| formula | symmetry | case | functional | remark | formation energy [eV] |
|---|---|---|---|---|---|
| Au5BiMg | P4/mmm | neutral Au_Bi, 28-atom supercell, referenced to the pure elements | PET-MAD-S 1.6 (machine-learned potential) | - | 0.31 |
| BaBi4Cl2O6 | I4/mmm | neutral V_Bi (site 1 of 2), 26-atom supercell, referenced to the pure elements | HSE06+D3(BJ) | doubtful: it includes the strain energy of another functional's geometry | 6.81 |
| In3N6Sc2Y | P4/mmm | neutral V_Sc, 48-atom supercell, referenced to the pure elements | DFT-r2SCAN | - | 8.94 |
| Al4N3P | Cmc21 | neutral H_i, 48-atom supercell, referenced to the pure elements | DFT-r2SCAN | - | 1.58 |
| Al3Ru6TaTi2 | P-3m1 | neutral V_Al (site 1 of 2), 36-atom supercell, referenced to the pure elements | r²SCAN+D3(BJ) | - | 5.65 |
| CaPdRuGe2 | I-4m2 | neutral Ca vacancy, 25-atom cell, from the pure elements | DFT-PBEsol | - | 3.29 |
| Cd3Te7Zn4 | R3m | neutral V_Te (site 6 of 7), 42-atom supercell, referenced to the pure elements | DFT (LDA) | doubtful: it includes the strain energy of another functional's geometry | 2.89 |
| Mg2Sn2Sr | P4/nmm | neutral Sr_i, 30-atom supercell, referenced to the pure elements | MACE-MPA-0 (machine-learned potential) | - | 1.82 |
| B3Ba4N6Na | Im-3m | neutral N_i, 28-atom supercell, referenced to the pure elements | r²SCAN+D3(BJ)-ATM | - | 2.31 |
| SSeW | P-6m2 | neutral V_W (next to 6 Se), 24-atom supercell, referenced to the pure elements | r²SCAN+rVV10 | - | 4.98 |
| Y3Sc5N8 | Cm | neutral Sc vacancy (site 1 of 5), 32-atom cell, from the pure elements | r²SCAN+SOC | doubtful: it includes the strain energy of another functional's geometry | 10.14 |
| ordered Ga0.5Al0.5P0.75Sb0.25 | C2 | neutral P_Al, 32-atom supercell, referenced to the pure elements | DFT-r2SCAN | - | 2.95 |